A Zn atom (bonded to 4 O; to 5 O without the defect; 2.51 Å from the defect) at an O vacancy (charge 0; the missing O was bonded to 2 Ga and 3 Zn; nearest metals Zn at 1.7 Å, Ga at 1.7 Å, Ga at 2.3 Å, Zn at 2.4 Å and Zn at 2.5 Å) in low-density a-InGaZnO4 model with ρ = 5.53 g·cm⁻³ was studied in r²SCAN (remark: not checked against measurements; a learned potential made the glass; with the core hole its sign may differ), where its initial-state ΔBE(Zn 1s) vs. the Zn mean in the defect-free film equals 0.38 eV and its change in the atom's initial-state Zn 1s binding energy on introducing the defect equals 0.30 eV.